{"formula": "N(Si)2 dangling-bond defect near the Si(001)/Si₃N₄ interface", "case": "1.4 Å into the amorphous Si3N4 from interface 2", "xc": "HISS", "remark": "one site in one model; one charge is only metastable; the glass itself may hold the carrier; the same calculation in HSE06 missed its lab check", "transition level above valence band of Si (0/-1) [eV]": -0.15}
{"formula": "O vacancy near the interfaces of HfO₂ over SiO₂ on Si(001)", "case": "2.7 Å into the amorphous HfO2 from interface 2, the first interface of SiO2 with HfO2, at a site bonded to 3 Hf", "xc": "HSE06", "remark": "one site in one model; this method missed its lab check", "transition level above valence band of Si (+1/0) [eV]": 0.77, "transition level below conduction band of Si (+1/0) [eV]": 0.36, "transition level above valence band of amorphous SiO2 (+1/0) [eV]": 4.27, "transition level below conduction band of amorphous SiO2 (+1/0) [eV]": 3.20, "transition level above valence band of amorphous HfO2 (+1/0) [eV]": 3.96, "transition level below conduction band of amorphous HfO2 (+1/0) [eV]": 1.59}
{"formula": "SiO₂/Si(001)", "case": "Si dangling bond (backed by three Si, a centre of the Pb family) near the interface, 1.0 Å into the Si from interface 1", "xc": "HISS", "remark": "one site in one model; one charge is only metastable; the same calculation in HSE06 failed its lab check", "transition level above valence band of Si (+1/0) [eV]": -0.24}
{"formula": "H_i close to the Si(001)–Si₄O₅N₂ boundary", "case": "0.9 Å into the Si from interface 1, bonded to 1 N at charge +1, bonded to 1 Si at charge -1", "xc": "TASK", "remark": "one site in one model; a metastable level in HSE06; a lower state of another sort isn't counted; the same calculation in HSE06 missed its lab check", "transition level above valence band of Si (0/-1) [eV]": 0.15}
{"formula": "O vacancy near the interfaces of Hf₀.₅Zr₀.₅O₂ over SiO₂ on Si(001)", "case": "0.4 Å into the amorphous SiO2 from interface 3, the second interface of SiO2 with Hf0.5Zr0.5O2, at a site bonded to 1 Hf + 1 Si + 1 Zr", "xc": "r²SCAN", "remark": "one site in one model; one charge is only metastable; not converged with the cell's size; the same calculation in HSE06 missed its lab check", "transition level above valence band of Si (+2/0) [eV]": -0.46, "transition level above valence band of Si (+1/0) [eV]": -1.41}
{"formula": "O vacancy with added 2 H near the interface of HfO2 on Si(001)", "case": "0.3 Å into the amorphous HfO2 from interface 1, the upper (001) face of Si against HfO2", "xc": "TASK", "remark": "one site in one model; the passivant doesn't stay bonded at the defect; its depth differs with its charge; the same calculation in HSE06 missed its lab check", "transition level above valence band of Si (+2/0) [eV]": 0.34}
{"formula": "threefold-coordinated Si atom with one dangling bond and three Si neighbours, near the interface between Si₂N₂O and Si(001)", "case": "1.0 Å into the Si from interface 2", "xc": "r²SCAN", "remark": "one site in one model; the same calculation in HSE06 failed its lab check", "transition level above valence band of Si (0/-1) [eV]": 0.67}
{"formula": "oxygen vacancy near the Al₂O₃/Si(001) interface", "case": "6.7 Å into the amorphous Al2O3 from interface 1, the upper (001) face of Si against Al2O3, at a site bonded to 3 Al", "xc": "r²SCAN", "remark": "one site in one model; a metastable level in HSE06; includes a wider rearrangement of the stack; not converged with the cell's size; a lower structure may be missing; the same calculation in HSE06 missed its lab check", "transition level above valence band of Si (+2/+1) [eV]": 0.25}
{"formula": "V_Si near the fully strained Si₀.₅Ge₀.₅/Si(001) heterointerface", "case": "7.7 Å into the Si0.5Ge0.5 from interface 1, at a site bonded to 2 Ge + 2 Si", "xc": "HSE06", "remark": "one site in one model; this method missed its lab check", "transition level above valence band of Si (-1/-2) [eV]": 1.16, "transition level below conduction band of Si (-1/-2) [eV]": -0.03}